Calculated properties

Q: What does r2SCAN+rVV10 give for Y3Se2 (R-3m, rhombohedral)?
A: The electric field gradient Vzz at Se is 1.57 ×10²¹ V/m² and the Se-site field-gradient asymmetry parameter is 0.00.